monoclinic barium copper zirconium sulfide Ba2Cu2ZrS5 (C2/m) by r2SCAN + SOC → valence spin splitting 0.00 meV, valence spin splitting coefficient α 0.00 eV Å, conduction spin splitting 0.00 meV, conduction spin splitting coefficient α 0.00 eV Å
YCu3S3 (P-31m) by r2SCAN + SOC → valence spin splitting 0.00 meV, valence spin splitting coefficient α 0.00 eV Å, conduction spin splitting 0.00 meV, conduction spin splitting coefficient α 0.00 eV Å
rhombohedral Y7PBr12 (R-3) by r2SCAN + SOC → valence spin splitting 0.00 meV, valence spin splitting coefficient α 0.00 eV Å, conduction spin splitting 0.00 meV, conduction spin splitting coefficient α 0.00 eV Å
orthorhombic cesium cerium selenide Cs2Ce2Se5 (Cmce) by r2SCAN + SOC → valence spin splitting 0.00 meV, valence spin splitting coefficient α 0.00 eV Å, conduction spin splitting 0.00 meV, conduction spin splitting coefficient α 0.00 eV Å